Simulation summary

Calculations on HCHO* dissociation to HCO* + H* on CH2CHCH2/Rh(111) with 3.0 CH2CHCH2 species/nm² (simulation cell of 1.01 nm² in the surface plane) with rev-vdW-DF2 (remark: this method missed its lab check on clean surfaces' barriers; any barrier to entering the layer is left out) yield a transition-state energy relative to the gas-phase reactant of -1.03 eV.

With optB88-vdW//rev-vdW-DF2, we obtain for the reaction Ru(cymene)(chd)* → Ru(cyclo[C(CH(CH2)(CH3))CHCHC(CH3)CHCH])(chd)* + H* on Ru(10-15) precovered with 5.9 CO per nm² (1.69 nm² cell, chd: 1,3-cyclohexadiene, cymene: p-cymene) (remark: the same calculation in rev-vdW-DF2 missed its lab check on clean surfaces' barriers; any barrier to entering the layer is left out) a transition-state energy relative to the gas-phase reactant of -3.26 eV.

With r²SCAN+rVV10//rev-vdW-DF2, we obtain for the elementary step Si2H6* → SiH3SiH2* + H* on I-covered Mo(321) with 6.3 preadsorbed I atoms per nm² (simulation cell of 1.11 nm² in the surface plane) (remark: the same calculation in rev-vdW-DF2 missed its lab check on clean surfaces' barriers; the layer rearranges into a higher form than its reference, and a lower one may exist; the saddle is mainly another motion than the bond's breaking) a transition-state energy relative to the gas-phase reactant of -1.75 eV.

Calculations on the reaction CH3OH* → CH2OH* + H* on Ir(111) precovered with 1.9 hfac per nm² (1.61 nm² cell, hfac: hexafluoroacetylacetonate) with rev-vdW-DF2 (remark: this method missed its lab check on clean surfaces' barriers; any barrier to entering the layer is left out) yield a transition-state energy relative to the gas-phase reactant of 0.03 eV.